Calculated properties

surface reaction COH_ads → OH_ads + C_ads at the Al-terminated (100) surface of RuAl
functional: RPBE//rev-vdW-DF2
activation energy (E_a) relative to the adsorbed reactant state: 0.03 eV

reaction Ta((CH3)3CNH)N* → TaN* + (CH3)3CNH* on N-terminated ε-TaN(10-11)
functional: RPBE//rev-vdW-DF2
remark: an earlier saddle may be higher
activation energy (E_a) relative to the adsorbed reactant state: 0.65 eV

the reaction CH2NCC* → CH2* + CCN* on Ni/Si-terminated NiSi(111)
functional: r²SCAN+rVV10//rev-vdW-DF2
remark: the same calculation in rev-vdW-DF2 missed its lab check
activation energy (E_a) relative to the adsorbed reactant state: 1.50 eV

the reaction CH3CH2C(O)CHCHCHCH* → CH3CH2C(O)CCHCHCH* + H* on Co(0001)
functional: RPBE//rev-vdW-DF2
activation energy (E_a) relative to the adsorbed reactant state: 0.67 eV

reaction Al(N(CH3)2)(CH3)* → Al(CH3)* + N(CH3)2* on Mo(110)
functional: RPBE//rev-vdW-DF2
activation energy (E_a) relative to the adsorbed reactant state: 0.29 eV

elementary step CCHCH2CH(O)CHC* + * → CCHCH(O)CH2CC* + H* on W(110)
functional: rev-vdW-DF2
remark: this method missed its lab check
activation energy (E_a) relative to the adsorbed reactant state: 0.51 eV

surface reaction CH3C(C)CHCC(ads) → CH3C(C)CHC(ads) + C(ads) on oxygen-covered Ru(0001) (11.8 O atoms/nm²), slab area 1.02 × 10⁻¹⁴ cm² per cell
functional: r²SCAN+rVV10//rev-vdW-DF2
remark: the same calculation in rev-vdW-DF2 missed its lab check on clean surfaces' barriers
activation energy (E_a) relative to the adsorbed reactant state: 1.90 eV
reverse activation barrier from the separately adsorbed products: 1.01 eV
transition-state energy relative to that on the clean surface, both referenced to the gas phase: 2.97 eV

the reaction CF4* → CF3* + F* on Cu(111)
functional: r²SCAN+rVV10//rev-vdW-DF2
remark: the same calculation in rev-vdW-DF2 missed its lab check
activation energy (E_a) relative to the adsorbed reactant state: 1.75 eV
saddle-point energy with respect to the gaseous reactant: 1.55 eV

surface reaction CH3NH2(ads) → CH2NH2(ads) + H(ads) on ScSi(010) with mixed Sc/Si termination (c < a < b)
functional: r²SCAN+rVV10//rev-vdW-DF2
remark: the same calculation in rev-vdW-DF2 missed its lab check; the program warned about an electronic state
activation energy (E_a) relative to the adsorbed reactant state: 1.25 eV

reaction Mo(C6H6)* → Mo(cyclo[CCHCHCHCHCH])* + H* on Si-terminated tetragonal MoSi2(112)
functional: RPBE//rev-vdW-DF2
activation energy (E_a) relative to the adsorbed reactant state: 1.96 eV

HCHO_ad → HCO_ad + H_ad on TiSi2(021) (C49 phase, Si termination, axes b > c > a)
functional: optB88-vdW//rev-vdW-DF2
remark: the same calculation in rev-vdW-DF2 missed its lab check; the surface itself rearranges
activation energy (E_a) relative to the adsorbed reactant state: 1.18 eV

elementary step CH3F* → CH3* + F* on β-Mo2N(001) (Mo/N termination)
functional: r²SCAN+rVV10//rev-vdW-DF2
remark: the same calculation in rev-vdW-DF2 missed its lab check
activation energy (E_a) relative to the adsorbed reactant state: 0.70 eV
saddle-point energy with respect to the gaseous reactant: 0.09 eV